{"formula": "BaMgPO4F", "sg": "#15", "xc": "HSE06", "bulk modulus [GPa]": 86}